Calculations on a neutral V_O center (next to 2 Ti and 1 Zr) in ZrTi2GeO8 in C222 (72-atom cell, chemical potentials of the pure elements) with DFT (LDA) (remark: doubtful: it includes the strain energy of another functional's geometry) yield a formation energy of 5.9 eV.

With DFT-HSE06, we obtain for a Zr_Mo center in MoAl5 in P6_322 (1-in-8 replacement) (remark: doubtful) a substitutional energy of 0.3 eV.

With DFT-r2SCAN, we obtain for Se substituting for As in AgIn2AsS2 in I-4m2 (1 in 5) a substitutional energy of 0.1 eV.

With vdW-DF3-opt1, we obtain for CuFeCoGe2 in Pmma a N(E) within ~0.4 eV of E_F of 0.651 states/eV per atom.